Computed values

Compound & Space group & System & Functional & Remark & Result \\
\hline
ScIn$_3$O$_6$ & R3 & - & r²SCAN & - & density 6.45 g/cm³; energy above competing phases 37 meV/atom; cohesive energy 5.14 eV/atom \\
LiNiO$_2$ & P2$_1$/c & - & r²SCAN+U & - & magnetic moment 0.00 μB per atom \\
InAlTe3 & Cc & - & r²SCAN & - & magnetic moment 0.00 μB per atom \\
Ni$_2$FeSn & Fm$\bar{3}$m & (111) face & r²SCAN & - & work function 4.73 eV \\
Fe$_4$Co$_3$Ga & P4/mbm & - & r²SCAN & - & volume 11.6 Å³ per atom \\
Cu$_4$V$_3$O$_8$ & R3 & - & r²SCAN+U & the magnetic order is undecided & largest atomic moment 0.79 μB; magnetisation 0.21 T; lead of parallel spins over the best other order 0.0 meV per magnetic atom \\
Li$_3$In$_2$Se$_4$F & I$\bar{4}$m2 & - & r²SCAN & - & magnetic moment 0.00 μB per atom \\
ScB3S6 & P63/m & - & r²SCAN+rVV10 & - & formation energy -0.87 eV per atom \\
CaY$_3$H$_6$ & R$\bar{3}$m & - & r²SCAN & - & shear modulus 39 GPa; Young's modulus 97 GPa \\
ordered Hf$_{0.5}$Ti$_{0.5}$Mn$_2$ & R3m & - & r²SCAN & - & bulk modulus 56 GPa \\
Mn$_2$TiSi & I4/mmm & (118) face & r²SCAN & - & surface energy 1.98 J/m² \\
BaLaV4As4 & P4/mmm & - & r²SCAN & - & shear modulus 40 GPa; Young's modulus 101 GPa \\